Computed values

Calculations on an AlGa3As3P region 1.5 µm thick with a doping level of 1 × 10¹⁵ cm⁻³ with VASP (mBJ) (remark: an upper limit) yield a log₁₀ J_tun at breakdown of -20 A/cm².